Computed values

formula & case & functional & remark & result \\
\hline
InMe3 adsorbed on TiN(111), with a full layer of O in the places of the next N, and H on one O in three & intact molecule, surface coverage 1.08 nm^-2 & r²SCAN+rVV10 & an idealized termination & deformation energy of the surface 0.10 eV; deformation energy of the adsorbate 0.28 eV; interaction energy of the deformed adsorbate and surface -1.66 eV; nonlocal dispersion term of the adsorption energy -0.46 eV \\
MeOH adsorbed on fluorinated monoclinic HfO2(001), with 7.6 bridging F per nm² & intact molecule, surface coverage 0.95 nm^-2 & r²SCAN+rVV10 & one of several forms of this termination; the surface is metastable, as it has a lower form & deformation energy of the surface 0.30 eV; deformation energy of the adsorbate 0.04 eV; interaction energy of the deformed adsorbate and surface -1.88 eV; nonlocal dispersion term of the adsorption energy -0.23 eV; zero-point energy change on adsorption 0.08 eV; highest harmonic wavenumber of the adsorbate 3406 cm-1 \\
1,3-dimethylimidazol-2-ylidene adsorbed on hydroxylated anatase TiO2(001), with 4.7 terminal OH per nm² & coverage 0.78 per nm², intact & r²SCAN+rVV10 & the real surface's reconstruction is left out; at best metastable, as a reacted form is lower in r2SCAN+rVV10 & deformation energy of the surface 0.98 eV; deformation energy of the adsorbate 0.10 eV; interaction energy of the deformed adsorbate and surface -2.61 eV; nonlocal dispersion term of the adsorption energy -0.43 eV \\
H$_{2}$Se on clean Co(0001) & intact molecule, surface coverage 1.19 nm^-2 & r²SCAN+rVV10 & a lower site may have been missed; at best metastable, as a reacted form is lower in r2SCAN+rVV10 & deformation energy of the surface 0.10 eV; deformation energy of the adsorbate 0.02 eV; interaction energy of the deformed adsorbate and surface -0.85 eV; nonlocal dispersion term of the adsorption energy -0.26 eV; zero-point energy change on adsorption 0.03 eV; highest harmonic wavenumber of the adsorbate 2174 cm-1 \\
AlMeCl2 adsorbed on bare Mo(110) & coverage 0.89 per nm², intact & r²SCAN+rVV10 & at best metastable, as a reacted form is lower in r2SCAN+rVV10 & deformation energy of the surface 0.19 eV; deformation energy of the adsorbate 2.00 eV; interaction energy of the deformed adsorbate and surface -4.84 eV; nonlocal dispersion term of the adsorption energy -0.49 eV \\
Si$_{5}$H$_{12}$-adsorbed hydroxylated α-Al$_{2}$O$_{3}$ (0001) surface, 15.3 bridging OH groups/nm² & intact molecule, surface coverage 0.73 nm^-2 & r²SCAN+rVV10 & - & deformation energy of the surface 0.01 eV; deformation energy of the adsorbate 0.13 eV; interaction energy of the deformed adsorbate and surface -0.65 eV; nonlocal dispersion term of the adsorption energy -0.43 eV \\
SiHMe(OEt)2 adsorbed on bare Cu(111) & intact molecule, surface coverage 0.67 nm^-2 & r²SCAN+rVV10 & - & deformation energy of the surface 0.05 eV; deformation energy of the adsorbate 0.08 eV; interaction energy of the deformed adsorbate and surface -1.31 eV; nonlocal dispersion term of the adsorption energy -0.64 eV \\
ClF$_{3}$ adsorbed on 4H-SiC(0001) with monolayer OH termination of the top Si atoms & intact molecule, surface coverage 1.02 nm^-2 & r²SCAN+rVV10 & an idealized termination & deformation energy of the surface 0.15 eV; deformation energy of the adsorbate 0.03 eV; interaction energy of the deformed adsorbate and surface -0.71 eV; nonlocal dispersion term of the adsorption energy -0.20 eV; zero-point energy change on adsorption 0.02 eV; highest harmonic wavenumber of the adsorbate 703 cm-1 \\
NH$_{3}$/wurtzite ZnO(10-10) adsorption system, fluorinated surface with 11.9 fluorine atoms/nm² & intact molecule, surface coverage 0.75 nm^-2 & r²SCAN+rVV10 & the surface is metastable, as it has a lower form; a bond of the surface opens & deformation energy of the surface 0.88 eV; deformation energy of the adsorbate 0.01 eV; interaction energy of the deformed adsorbate and surface -2.23 eV; nonlocal dispersion term of the adsorption energy -0.08 eV; zero-point energy change on adsorption 0.13 eV; highest harmonic wavenumber of the adsorbate 3572 cm-1 \\
PCl$_{3}$ on clean Ru(0001) & intact molecule, surface coverage 0.99 nm^-2 & r²SCAN+rVV10 & at best metastable, as a reacted form is lower in r2SCAN+rVV10 & deformation energy of the surface 0.19 eV; deformation energy of the adsorbate 0.37 eV; interaction energy of the deformed adsorbate and surface -3.15 eV; nonlocal dispersion term of the adsorption energy -0.57 eV; zero-point energy change on adsorption 0.01 eV; highest harmonic wavenumber of the adsorbate 529 cm-1 \\
SiH2(NMe2)2 adsorbed on bare RuAl(110) & intact molecule, surface coverage 1.00 nm^-2 & r²SCAN+rVV10 & at best metastable, as a reacted form is lower in r2SCAN+rVV10 & deformation energy of the surface 0.37 eV; deformation energy of the adsorbate 3.11 eV; interaction energy of the deformed adsorbate and surface -5.41 eV; nonlocal dispersion term of the adsorption energy -0.76 eV \\
N$_{2}$O on the fully Si–H terminated Si(110) surface & intact molecule, surface coverage 0.80 nm^-2 & r²SCAN+rVV10 & at best metastable, as a reacted form is lower in r2SCAN+rVV10 & deformation energy of the surface 0.00 eV; deformation energy of the adsorbate 0.00 eV; interaction energy of the deformed adsorbate and surface -0.15 eV; nonlocal dispersion term of the adsorption energy -0.09 eV; zero-point energy change on adsorption 0.01 eV; highest harmonic wavenumber of the adsorbate 2336 cm-1 \\